Calculated properties

When polar orthorhombic (space group No. 29, Pca2_1) HfO$_2$ containing V on 12.5% of cation sites and compensating cation-site vacancies on 3.12% of cation sites (stress-free, one quasi-random Hf27V4O64 cell) is calculated with r2SCAN+rVV10, the V/N$_{cation}$ is 33.09 Å³ and the d$_{polar}$, anion average, referenced to fluorite sites is 0.212 Å.
When single Na atom on free-standing monolayer 1H-MoS$_2$ with one S of the top layer substituted by O (where it lands from below) is calculated with r2SCAN+rVV10 (remark: this method missed its lab check), the height above the mid-plane of the sheet is -3.61 Å.
When an Au interstitial defect (Au$_{i}$) in 4H-SiC (net spin 1 μB at charge 0 and 0 μB at charge -1, in a metastable form at charge 0) is calculated with HISS (remark: one charge is never the lowest (negative U); such barriers missed their lab check, and real ones can be far lower), the classical e⁻ capture barrier (CCD curve crossing, q$_{initial}$ = 0) is 0.32 eV, the Marcus barrier for electron capture in charge state 0 is 0.21 eV and the non-radiative hole-capture barrier by Marcus theory, starting from charge state -1 is 2.01 eV.
We ran DD-PBE0 on HSE06 geometries on O on N's site next to a vacancy of Al in wurtzite AlN (P63mc) (charge +1, spin 3/2, about Cs symmetry, nucleus: Al with 4 N at 1.87 to 1.89 Å, 1.89 Å from the atom with the most spin) (remark: a state with opposed spins is lower; the ground state is unsure; the isotropic part lacks core polarization) and found that its ²⁷Al Fermi contact coupling A$_{iso}$ is -9.63 MHz and its axial part b of the aluminum-27 hyperfine interaction (A∥ = A$_{iso}$ + 2b) is 0.36 MHz.
When a Zn atom (bonded to 4 O at 1.92 to 2.04 Å) in amorphous phase of In-Ga-Zn-O with 2:1:3 cation stoichiometry (defect-free, quenched sample 2) is calculated with LAK on r2SCAN geometries (remark: such values missed their lab check; a learned potential made the glass), the ⁶⁷Zn C_Q is 16.3 MHz.
We ran PBEsol on a 3-atom Cu cluster on Mo(110), with half a layer of O in threefold hollows (2×1) (lowest form found, unreacted with the surface) (remark: the same calculation in r2SCAN+rVV10 missed its lab check) and found that its average adatom–adatom binding energy per atom of the cluster, isolated-adatom reference (positive = attractive) is 0.28 eV, its per-atom energy with the bulk metal as zero is 0.79 eV and its cohesive energy per atom of the adsorbed cluster, including its bonding to the surface, vs. free atoms (positive = bound) is 3.29 eV.
When an O vacancy with added N near the interface of amorphous SiO2 on amorphous InGaZnO4 (0.7 Å into the amorphous InGaZnO4 from interface 2) is calculated with HSE06 (remark: one site in one model; not checked against measurements), the E$_{bind}$ of N (isolated-atom reference, positive = stable against loss of the atom), same charge +1 with and without the atom is 3.96 eV and the E$_{bind}$ of N (isolated-atom reference, positive = stable against loss of the atom), same charge 0 with and without the atom is 4.94 eV.
When the 90° Lomer dislocation in aluminum phosphide (AlP) (F$\bar{4}$3m, no. 216) (Burgers vector 1/2⟨110⟩, line along ⟨110⟩, glide plane (001), core structure: 5/7 ring, dipole array with cores 19 Å apart) is calculated with r2SCAN (remark: not checked against measurements; the crystal between the cell's cores is strongly sheared), the minimum Al-P bond length at the Al core is 2.28 Å, the length of the most extended aluminum–phosphorus bond at the aluminum core is 2.61 Å and the d(Al-Al) at the Al core is 2.54 Å.
When a vacuum-separated ZrO$_2$ (100) slab containing 5 cation planes and constructed from the nonpolar orthorhombic structure (space group Pbcn) (indexed on a 5.0 × 5.6 × 5.2 Å cell, bare) is calculated with HSE06 on r2SCAN+rVV10 geometries (remark: not checked against measurements; the Pbcn crystal isn't quite a minimum; it may have no barrier to the lower form; only metastable; the k-mesh can miss a band edge), the E$_{vac}$ − E$_{VBM}$ averaged over both surfaces is 8.04 eV, the electron affinity averaged over both surfaces is 2.99 eV and the calculated band gap E$_g$ (counting any surface states) is 5.06 eV.
We ran r2SCAN on lithium barium magnesium germanide (Li$_2$BaMg$_2$Ge$_2$) (R$\bar{3}$m, no. 166) (r2SCAN structure) (remark: its Fermi surface is small, so slight doping could change this greatly) and found that its ⟨v$_F$⟩ is 2.80 ×10⁵ m/s.
We ran r2SCAN on barium rhodium germanide (BaRhGe$_3$) (I4mm, no. 107) (r2SCAN structure) and found that its specific Sharvin conductance, (001) plane is 0.402 ×10¹⁵ S/m², its specific Sharvin conductance, (100) plane is 0.343 ×10¹⁵ S/m², its specific Sharvin conductance, (110) plane is 0.335 ×10¹⁵ S/m², its specific Sharvin conductance, (101) plane is 0.370 ×10¹⁵ S/m² and its specific Sharvin conductance, (111) plane is 0.349 ×10¹⁵ S/m².
We ran rev-vdW-DF2 on SiClOC(CH3)(CHC(CH3)(O)) adsorbed on Ni/Si-terminated NiSi(111) and found that its internal Si-Cl bond length of the adsorbate is 2.08 Å.
We ran PBEsol on r2SCAN+rVV10 geometries on a free-standing α-Al$_2$O$_3$(11$\bar{2}$0) slab (corundum, R$\bar{3}$c) with 6 cation layers (indexed on a 4.8 × 4.8 × 13.0 Å cell, with 1 H2O taken up on each face per 36 Å² cell) (remark: the same calculation in r2SCAN+rVV10 missed its lab check) and found that its γ$_{surf}$ (mean of both faces, relative to the crystal and free H2O at 0 K) is 1.16 J/m^2 and its adsorption energy per H$_2$O relative to the bare film (negative if favorable) is -2.218 eV.
When the reaction SiCH3* + H* → CH4* + Si* on Ru/Si-terminated CsCl-type RuSi(110) is calculated with harmonic transition-state theory on optB88-vdW//rev-vdW-DF2 (remark: the same calculation in rev-vdW-DF2 missed its lab check on barriers), the log10 of the site-normalized forward rate constant in s⁻¹ at unit coverages, 200 °C is -13.2, the log10 of the site-normalized forward rate constant in s⁻¹ at unit coverages, 300 °C is -8.6, the log10 of the site-normalized forward rate constant in s⁻¹ at unit coverages, 400 °C is -5.4 and the log₁₀(k_−1/s⁻¹), reverse step, per site with θ = 1 for each reacting adsorbate, T = 300 °C is -6.5.
We ran optB88-vdW//rev-vdW-DF2 on the elementary step Mo(NH$_3$)F* → Mo(NH$_3$)* + F* on β-Mo$_2$N(001) (Mo/N termination) (remark: this method puts whole depositions too far uphill) and found that its surface reaction energy ΔE, each adsorbate in its own cell is 0.19 eV.
We ran r2SCAN-D4//PBE0-D3(BJ) on the gas-phase reaction Zr(N(CH3)2)4 → Zr(CH3NCH2)(N(CH3)2)2 + HN(CH3)2 (remark: not checked against measurements) and found that its heat of reaction, ΔH, at 298 K is 230.4 kJ mol⁻¹.
We ran r2SCAN+rVV10 on P42/nmc tetragonal ZrO$_2$, La on 6.25% of cation sites, compensating O vacancies on 1.56% of O sites (clamped to the polar phase's (001) plane at 0% biaxial strain, in its own lowest orientation, one quasi-random Zr30La2O63 cell) (remark: not checked against measurements) and found that its pseudocubic short-axis length is 5.087 Å, its middle pseudocubic lattice parameter is 5.117 Å and its pseudocubic long-axis length is 5.300 Å.
We ran r2SCAN on an O atom (of a hydroxyl; neighbours In at 2.10 Å (which has 4 O), In at 2.26 Å (6 O); H at 0.979 Å; 0.98 Å from the defect) at interstitial H (charge +1; as a hydroxyl; nearest metals Zn at 2.5 Å, Zn at 2.6 Å, In at 2.6 Å, In at 2.6 Å and In at 2.8 Å) in amorphous In-Ga-Zn oxide (In:Ga:Zn = 5:1:6) (remark: such values missed their lab check; a learned potential made the glass; the sign means little, as η is near 1) and found that its ¹⁷O quadrupolar coupling constant C_Q is 6.41 MHz and its electric field gradient asymmetry parameter is 0.88.
When the electron-impact fragmentation of SiHFClI gas into the cation SiHFI⁺ and the atomic anion Cl⁻ is calculated with r2SCAN-D4//ωB97X-D3(BJ) (remark: not checked against measurements), the thermodynamic threshold (T = 0 K) is 8.92 eV.
When Ti$_2$CdC MAX phase (r2SCAN structure) is calculated with r2SCAN+SOC + Boltzmann transport with a constant relaxation time (remark: the same calculation in r2SCAN missed its lab check on Hall coefficients for a constant mean free path; a component's sign depends on the scattering that is assumed; so anisotropic that a polycrystal's value can lie far from the mean), the ordinary Hall coefficient R$_0$ at 295 K in a weak field parallel to a (negative for electron-like carriers) is 6.94 ×10⁻¹⁰ m³/C, the weak-field ordinary Hall constant at 295 K for a c-axis field (positive if hole-like) is -0.194 ×10⁻¹⁰ m³/C and the direction-averaged ordinary low-field Hall coefficient R$_H$ at 295 K (negative for electrons) is 4.56 ×10⁻¹⁰ m³/C.
When the reaction O-H* + Ru(EtCp)2 → O-Ru(EtCp)* + EtCpH (Ru(EtCp)2 = bis(ethylcyclopentadienyl)ruthenium) at a full inhibitor layer of acetic acid (bound by AcOH + OH* → C2H3O2* + H2O; 0.7 per nm²) on SiOCH model surface of methylated a-SiO$_2$ (2.8 Si-CH$_3$/nm², 1.4 OH/nm²) (1.45 nm² cell, gas at 10 Pa) is calculated with transition-state theory on HSE06-D3(BJ)//r2SCAN+rVV10 (remark: not checked against measurements; one patch of a glass that a learned potential made; the slab may have a lower form; with estimated vibrations), the Arrhenius parameter E$_a$ for the rate constant from the adsorbed state at 250 °C is 2.49 eV, the decadic logarithm of the rate coefficient in s⁻¹ for reaction out of the adsorbed state at 250 °C is -10.8, the log10 of the reverse rate constant in s⁻¹ at 250 °C is 8.3, the E$_a$,des of the gaseous product at 250 °C (Arrhenius) is 1.24 eV, the log10 k$_{des}$ (k$_{des}$ in s⁻¹) for the gaseous product at 250 °C is 7.2 and the base-10 logarithm of the reactive sticking coefficient, 250 °C is -23.5.
When the gas-phase dissociation Ru(C2Me2)(CO)4 → Ru(CO)4 + MeC≡CMe (C2Me2: 2-butyne) is calculated with r2SCAN-D4//ωB97X-D3(BJ) (remark: not checked against measurements), the ΔE$_{diss}$(0 K) is 1.13 eV.
We ran r2SCAN+rVV10 on Si-doped polar orthorhombic ZrO$_2$ (Pca2₁) with Si on 6.25% of cation sites ((111) film at 0% biaxial strain, one quasi-random Zr30Si2O64 cell, single domain, axis 1 the long one and 3 along the polarization as counted from fluorite) (remark: not checked against measurements) and found that its elastic constant C$_{11}$ is 313 GPa, its elastic constant C$_{22}$ is 373 GPa, its elastic constant C$_{33}$ is 381 GPa, its elastic constant C$_{23}$ is 133 GPa, its elastic constant C$_{13}$ is 104 GPa and its elastic constant C$_{12}$ is 122 GPa.
We ran rev-vdW-DF2//r2SCAN+rVV10 on the reaction Hf* + 4 F* + Ga(NMe2)3(g) → Hf vacancy + HfF3(NMe2)(g) + GaF(NMe2)2(g) at a top Hf atom (originally bonded to 6 F) on amorphous HfF4 (1.39 nm² cell) (remark: r2SCAN+rVV10 missed its lab check on which materials etch; one site of one small amorphous model) and found that its net reaction energy per atom removed is 2.59 eV.
When C incorporated on the O sublattice (CO) in rutile GeO$_2$ (neutral, 1e20 defects/cm³) is calculated with PBEsol (partly with r2SCAN force constants) + T-matrix and Boltzmann transport (remark: the same calculation in r2SCAN missed its lab check; the change in the bonds probably reaches beyond the atoms calculated), the κ$_{lat}$ perpendicular to c at 300 K is 31.5 W/m·K and the c-axis lattice thermal conductivity κ$_L$ at 300 K is 51.9 W/m·K.
When the asymmetric Σ3 [1$\bar{1}$0] tilt boundary of a (55$\bar{4}$)/($\bar{1}$$\bar{1}$8) bicrystal of bcc Ta is calculated with PBEsol+SOC + Landauer transport (remark: the same calculation in r2SCAN missed its lab check), the specific resistance is 0.507 fΩ m², the mean electron reflection probability for incidence from the (55$\bar{4}$) grain is 46.8 %, the mean electron reflection probability for incidence from the ($\bar{1}$$\bar{1}$8) grain is 48.1 % and the G/A (Landauer) is 0.9357 ×10¹⁵ S/m².
We ran r2SCAN on W (Im$\bar{3}$m, no. 229) (in shear on (112) along [-1-11], other stresses relaxed) and found that its ΔV/V$_0$ at shear strain γ = 1.4% is 0.0 %, its ΔV/V$_0$ at shear strain γ = 3.5% is 0.0 %, its ΔV/V$_0$ at shear strain γ = 7% is 0.2 %, its ΔV/V$_0$ at shear strain γ = 10.5% is 0.4 %, its ΔV/V$_0$ at shear strain γ = 14% is 0.7 % and its ΔV/V$_0$ at shear strain γ = 17.5% is 1.1 %.
We ran r2SCAN on Mn at the coincidence interface of Ir(111) with O-terminated α-quartz SiO2(0001) (one solute atom per 0.83 nm², matched at 13:4 surface cells, rotated by 13.9°, SiO2 strained by -0.4% and -0.4%) (remark: not checked against measurements; an idealized interface, with no sites tried inside the SiO2; the partner has distorted; a lower, rearranged form isn't counted) and found that its solute binding energy at the most stable site relative to a substitutional site in bulk Ir, negative if bound is -1.60 eV.
When a Ge interstitial defect (Ge$_{i}$) in Si-I (charge +1, spin 1/2, about C3v symmetry, nucleus: Si with 4 Si at 2.35 to 2.36 Å, 5.76 Å from the atom with the most spin, mean of 3 alike) is calculated with HSE06 (remark: this charge is never the stable one; probably depends on the cell's size; the isotropic part lacks core polarization), the ²⁹Si a$_{iso}$ is -25.7 MHz and the anisotropic HF interaction constant b for ²⁹Si (defined by A∥ = a + 2b) is -0.12 MHz.
We ran HSE06 on r2SCAN geometries on an O atom (bonded to 1 In, 1 Ga and 2 Zn; 3.08 Å from the defect) at an O vacancy (charge +2; the missing O was bonded to 2 In, 1 Ga and 1 Zn; nearest metals Ga at 2.0 Å, In at 2.1 Å, In at 2.5 Å, Zn at 2.6 Å and Zn at 3.2 Å) in amorphous phase of In-Ga-Zn-O with 4:2:3 cation stoichiometry (remark: such values missed their lab check; a learned potential made the glass) and found that its ¹⁷O quadrupolar coupling constant C_Q is 3.28 MHz.
We ran HSE06 + Boltzmann transport with a constant relaxation time on lithium lanthanum tantalum oxide (Li$_2$LaTa$_2$O$_7$) (I4/mmm, no. 139) (r2SCAN structure) (remark: the same calculation in r2SCAN missed its lab check on Hall coefficients for a constant mean free path; the mean Hall coefficient's sign depends on the scattering that is assumed; so anisotropic that a polycrystal's value can lie far from the mean; numerically unsure, as it hardly conducts in one direction) and found that its ordinary Hall coefficient R$_0$ at 295 K in a weak field parallel to a (negative for electron-like carriers) is 5.48 ×10⁻¹⁰ m³/C, its weak-field ordinary Hall constant at 295 K for a c-axis field (positive if hole-like) is -8.70 ×10⁻¹⁰ m³/C and its direction-averaged ordinary low-field Hall coefficient R$_H$ at 295 K (negative for electrons) is 0.754 ×10⁻¹⁰ m³/C.
When substitutional F on the O site in amorphous In-Zn-O (In:Zn = 5:1) (at an O site originally bonded to Zn at 2.07 Å, In at 2.16 Å, In at 2.19 Å, In at 2.33 Å, Fermi level at the conduction band minimum, against ½F2 and ½O2) is calculated with r2SCAN (remark: a learned potential made the glass; not checked against measurements; one site in one model), the defect formation energy, q = +1 is -1.64 eV.